Calculated properties

1. α-cristobalite SiO2(101) surface with 4.9 single silanols/nm², etch step (*O)3SiF + CF2(g) → (*O)2SiF-CF2-*O (CF2 inserting into the Si-O back bond), 1.63 nm² slab model: rev-vdW-DF2//r2SCAN+rVV10 (remark: r2SCAN+rVV10 missed its lab check on barriers) energy barrier from the adsorbed reactants to the transition state 0.70 eV, saddle-point energy relative to the separated-reactant asymptote 0.30 eV, energy barrier for the reverse reaction 1.05 eV
2. Si(100)-(2×1):F with one F per dimer atom, etch step (*Si)2(*SiF)SiF + HF(g) → (*Si)(*SiF)SiF2 + *SiH (HF breaking the Si-Si back bond; biaxially strained by +2%), 1.23 nm² slab model: RPBE//r2SCAN+rVV10 (remark: r2SCAN+rVV10 missed its lab check on barriers) energy barrier from the adsorbed reactants to the transition state 1.50 eV, saddle-point energy relative to the separated-reactant asymptote 1.46 eV, energy barrier for the reverse reaction 1.80 eV